Computed values

clean AlN(10-10) surface, surface Al atom (bonded to 3 N, and to N of the adsorbate; 0.1 Å above the adsorbate-free surface's top heavy atom; one of 3 alike) beside reacted Hf(NEtMe)4 (split into C9H24HfN3 (on Al and N) and C3H8N (on Al)), coverage 0.59 per nm² / r2SCAN+rVV10 (remark: other products may be lower) / distance from Al to its nearest bonded N neighbour: 1.88 Å / longest Al–N bond: 1.95 Å / substrate–adsorbate bond distance d(Al–N): 1.89 Å